Simulation summary

According to GGA-PBEsol, the point defect V(Li)⁰ (site 2 of 2) in Li2LaBiSe4 (lithium lanthanum bismuth selenide) in P2/m, monoclinic (32-atom cell) has an average outward displacement of the defect's nearest neighbors of 0.062 Å and a largest atomic shift in the host crystal of 0.162 Å.
At the r²SCAN level, the point defect V(P)⁰ in CoPTe in Pmn21, orthorhombic (24-atom cell) shows an average outward displacement of the defect's nearest neighbors of 0.035 Å and a largest atomic shift in the host crystal of 0.321 Å.
At the r²SCAN level, the point defect V(N)⁰ (next to 2 Al and 2 Ga) in ScGaAlN3 (scandium gallium aluminum nitride) in Cmc21, orthorhombic (24-atom cell) shows an average outward displacement of the defect's nearest neighbors of -0.026 Å and a largest atomic shift in the host crystal of 0.091 Å.
According to r²SCAN, the point defect V(Mg)⁰ (site 1 of 3) in Mg3Zn5S7Se in P3m1, trigonal (48-atom cell) has an average outward displacement of the defect's nearest neighbors of -0.038 Å and a largest atomic shift in the host crystal of 0.100 Å.
At the r²SCAN level, the point defect Ga(P)⁰ (site 2 of 2) in GaAl6P4As3 in Imm2, orthorhombic (28-atom cell) shows an average outward displacement of the defect's nearest neighbors of 0.106 Å and a largest atomic shift in the host crystal of 0.220 Å.
According to r²SCAN, the point defect Mg(Ag)⁰ in Mg4RhPd2Ag intermetallic in R-3m, rhombohedral (32-atom cell) has an average outward displacement of the defect's nearest neighbors of 0.014 Å and a largest atomic shift in the host crystal of 0.063 Å.
According to r²SCAN, the point defect V(Zn)⁰ (site 2 of 2) in HfRh4NiZn2 intermetallic in P4/mmm, tetragonal (32-atom cell) has an average outward displacement of the defect's nearest neighbors of -0.001 Å and a largest atomic shift in the host crystal of 0.048 Å.
At the r²SCAN level, the point defect V(Ti)⁰ in ScTiAl6 intermetallic in P4/mmm, tetragonal (64-atom cell) shows an average outward displacement of the defect's nearest neighbors of -0.037 Å and a largest atomic shift in the host crystal of 0.047 Å.
According to r²SCAN, the point defect Ni(Ir)⁰ in Ti3Ir2NiInAl2 in Amm2, orthorhombic (27-atom cell) has an average outward displacement of the defect's nearest neighbors of -0.020 Å and a largest atomic shift in the host crystal of 0.089 Å.
At the GGA-PBEsol level, the point defect Ga(Te)⁰ (site 1 of 6) in In6GaTe6Se in Cm, monoclinic (42-atom cell) shows an average outward displacement of the defect's nearest neighbors of -0.239 Å and a largest atomic shift in the host crystal of 0.514 Å.
According to r2SCAN+D3(BJ), the point defect V(Se)⁰ (site 1 of 2) in TiSn3S6Se2 in P3m1, trigonal (36-atom cell) has an average outward displacement of the defect's nearest neighbors of -0.005 Å and a largest atomic shift in the host crystal of 0.611 Å.
At the r²SCAN level, the point defect Vac(O)⁰ in Ta2VO6 (tantalum vanadium oxide) in P-31m, trigonal (27-atom cell) shows an average outward displacement of the defect's nearest neighbors of 0.006 Å and a largest atomic shift in the host crystal of 0.093 Å.